Simulation summary

- Pt3Ag5 in P4/mmm, neutral Ag vacancy (site 1 of 3), 32-atom cell: r²SCAN+D3(BJ)-ATM (remark: doubtful) DOS within ~0.4 eV of E$_{F}$ 0.702 states/eV per atom
- orthorhombic ordered PbS$_{0.875}$Se$_{0.125}$ in Cmmm, no. 65, chlorine at the sulfur position (site 2 of 3), 1 in 14: MACE-MPA-0 (machine-learned potential) substitutional energy -0.65 eV
- (010)-oriented monoclinic GaCu$_{2}$Y$_{2}$ surface in C2/c, no. 15, 5.4 Å film: PBEsol γ$_{surf}$ 1.38 J/m^2
- LaSn2O6 in I-42m: LDA V/N 13.8 Å^3/atom
- (101)-oriented tetragonal Mo$_{3}$Nb$_{2}$Ta surface in P4/mmm, no. 123, 6.1 Å film: HSE06 (remark: doubtful: it includes the strain energy of another functional's geometry) γ$_{surf}$ 3.26 J/m^2
- monoclinic B$_{5}$N$_{3}$As$_{2}$ in Cm, no. 8, aluminum at the boron position (site 3 of 5), 6.67% Al: PBEsol DOS within ~0.4 eV of E$_{F}$ 0.094 states/eV per atom
- trigonal Cu$_{4}$NaSeS$_{3}$ in P3m1, no. 156: AM05 DOS within ~0.4 eV of E$_{F}$ 0.266 states/eV per atom
- trigonal Al$_{3}$GaIn$_{2}$As$_{6}$ in P3m1, no. 156, neutral aluminum vacancy (site 1 of 3), 36-atom cell: DD-RSH-CAM (remark: doubtful) total spin moment m$_{s}$ of the cell 1 μB
- Ni3InBi in P-6m2: LDA DOS within ~0.2 eV of E$_{F}$ 0.650 states/eV per atom
- Ca4IrO6 in R-3c, Nb substituting for Ir, 1 in 4: mBEEF total spin moment m$_{s}$ of the cell 2 μB, highest spin magnetic moment among all atomic sites 0.593 μB
- rhombohedral Cu$_{2}$TeBr$_{6}$ in R$\bar{3}$, no. 148, nanosheet, 1 layer: rVV10 EA 4.88 eV
- trigonal In$_{6}$Se$_{5}$S in P3m1, no. 156, phosphorus at the sulfur position, 1 in 4: r²SCAN+rVV10 substitutional energy 1.97 eV